Calculated properties

Compound & Symmetry & Functional & Energy above the mixture of competing phases (RPA) [meV per atom] \\
\hline
Ta$_2$Hf$_2$B$_2$C$_3$ & P$\bar{3}$m1, #164 & the RPA on the rivals' mixture (on r2SCAN's orbitals) & 20 \\